DFT results

Formula & System & Functional & Remark & Change in adsorption energy from the clean surface (positive if weaker) [eV] \\
\hline
NO/Mo(110) with 2.3 EtCp nm⁻² preadsorbed & 1.75 nm² cell & optB88-vdW//rev-vdW-DF2 & the same calculation in rev-vdW-DF2 missed its lab check on clean surfaces; the clean surface's cell may differ in width & 0.06 \\